1. In2CTe (11-20) (R3m), 7.9 Å slab: WC ionization energy 4.78 eV
2. ScAgGe (P31m), neutral Sc self-interstitial (Sc_i), simulation box of 27 atoms: rev-vdW-DF2 (remark: doubtful: a label or description may not fit the structure that was computed) density of states within about 0.4 eV of the Fermi level 0.454 states/eV per atom
3. InBPAs (P3m1), substitutional Sn on the As site (Sn_As), on 1 of 9 sublattice sites: DFT-PBEsol density of states within about 0.4 eV of the Fermi level 0.110 states/eV per atom
4. TiWCP (11-20) (R3m), 6.3 Å slab: DFT-PBEsol calculated band gap 0.00 eV